Calculated properties

Calculations on thermal ALD of TiN on N/Ti-terminated TiN(100) from Ti(N(CH3)2)3Cp, then NH3, then H2 (doses: 10 Pa for 2 s then 100 Pa for 10 s then 100 Pa for 10 s, with 5 s purges) with a mean-field microkinetic model on optB88-vdW//rev-vdW-DF2 (worse than guessing on published processes) (remark: this model missed its lab check; the model lacks some of a nitride's states, so a lack of growth may be false; growth from the precursor alone may be false; the model has no sink for the precursor's carbon, so any that stays limits growth; no sign that the precursor is stable) yield a highest temperature of the ALD window (scanned from 50 to 400 °C) of 375 °C.

With a mean-field microkinetic model on RPBE//rev-vdW-DF2 (worse than guessing on published processes), we obtain for rhodium deposition on Rh(100) by thermal ALD cycles of a [RhCp(CO)2] dose, exposure to O₂ and a final H₂ step (doses: 10 Pa for 2 s then 100 Pa for 10 s then 100 Pa for 10 s, with 5 s purges) (remark: this model missed its lab check; the precursor already loosens a ligand as it lands; the model has no sink for the precursor's carbon, so any that stays limits growth; no sign that the precursor is stable; saturation is unsure, as dense layers rebuild the surface; near this end, the outcome rests on a by-product's vapour pressure, which is very unsure) a highest temperature of the ALD window (scanned from 50 to 400 °C) of 375 °C.